Computed values

B2 Ge1 Ni5 (I4/mcm) / r²SCAN / bulk modulus K: 201 GPa
Ce2Lu2O7 (Fd-3m) / r²SCAN / V/N: 13.8 Å³/atom
Na2 O3 Te1 (P2$_1$/c) / r2SCAN+rVV10 / net magnetic moment μ: 0.00 μB/atom
TaIrSn (P42/mmc), neutral Ir vacancy / r²SCAN / net moment change per monovacancy (ΔM$_{vac}$): 0.58 Bohr magnetons